With HSE06, we obtain for interstitial O in amorphous InGaZnO4 of low density (5.53 g/cm³) (at a site where it rests at charge 0 as a peroxide ion, with O bonded to Ga at 1.91 Å, Zn at 2.02 Å, and O bonded to Zn at 1.90 Å, In at 2.20 Å) (remark: a learned potential made the glass; not checked against measurements, and a related check on crystals missed; a single hole may be bound too weakly; one site in one model; includes a lasting rearrangement of the glass; a lower form of another sort isn't counted) an effective Hubbard correlation energy U of the defect of -0.82 eV.